Simulation summary

NbS2 (niobium(IV) sulfide), two-dimensional (2D) nanosheet, same cell size and shape as MoS2 by DFT-HSE06 => theoretical electronic band gap 0.00 eV
SiO2 (silicon(IV) oxide) (I41/amd), +3% isotropic strain within the (100) plane by HSE06@PBE => theoretical electronic band gap 7.53 eV; vs expt.: unstrained SiO2 (quartz, P3121): band gap 9.0 eV (approximate)
InMnO3 (P63/mmc), (0001) biaxial strain, ε∥ = -2.4%, ε⊥ = 0 by DFT (LDA) (remark: not the ground state) => theoretical electronic band gap 0.00 eV
RuNiCu3 (I4mm), -0.8% isotropic strain within the (110) plane by LAK => theoretical electronic band gap 0.00 eV
MoSTe (R3m) by optB86b-vdW => theoretical electronic band gap 0.46 eV
SrPbHfTiO6 (Pmmm), (001) biaxial strain, ε∥ = +3%, ε⊥ = 0 by DFT-PBEsol => theoretical electronic band gap 2.13 eV
SnSi5C6 (P3m1), [0001] axis strained by -4.5%, remaining dimensions unchanged by DFT-PBE => theoretical electronic band gap 0.66 eV
RbPbCl3 (rubidium lead trichloride) (Pm-3m), P = 2 GPa by DFT-PBEsol => theoretical electronic band gap 1.50 eV
Cr5B2Si (I4/mcm) by vdW-DF => theoretical electronic band gap 0.00 eV
CsNaTe (P4/nmm) by GW (G0W0 from PBE) => theoretical electronic band gap 3.16 eV
YAlO3 (R3m) by PBE+D3(BJ) => theoretical electronic band gap 2.00 eV
Ag2InGaS4 (I-4), under uniaxial strain of -2.4% in the [001] direction by GLLB-SC => theoretical electronic band gap 1.71 eV
SrTi2GeO6 (P4/mmm) by B3LYP => theoretical electronic band gap 3.69 eV
MoVSe4 (P-6m2) by vdW-DF-cx => theoretical electronic band gap 0.00 eV
BiCl (C2/m) by r²SCAN+D3(BJ) => theoretical electronic band gap 0.74 eV
2H delafossite silver cobaltite, +0.75% isotropic strain within the (0001) plane by PBE+U => theoretical electronic band gap 1.32 eV